Computed values

Ga2O3 (C2/m), β-gallia-type structure, axes b < c < a, β = 104°, in compression along [100], other stresses relaxed
functional: DFT-r2SCAN
d(Ga–O) of the most stretched bond at compressive strain εc = 8.8%: 2.012 angstrom
d(Ga–O) of the most stretched bond at compressive strain εc = 10%: 2.032 angstrom
d(Ga–O) of the most stretched bond at compressive strain εc = 12%: 2.072 angstrom

reaction Co(CH2CHCH2)(CO)3(g) + Al(CH3)3(g) → CoAl(s) + 3 C2H2(g) + 3 CO(g) + 4 H2(g)
functional: optB88-vdW//rev-vdW-DF2
remark: this method missed its lab check, putting depositions too far uphill
electronic reaction energy ΔEr: 9.40 eV
Gibbs reaction energy at 200 °C, all gases at 1 bar each: 3.48 eV
Gibbs reaction energy at 300 °C, all gases at 1 bar each: 2.47 eV
Gibbs reaction energy at 400 °C, all gases at 1 bar each: 1.45 eV